RhPdAu<sub>7</sub> (space group Imm2)
functional: PBEsol
formation energy per atom: 0.03 eV atom⁻¹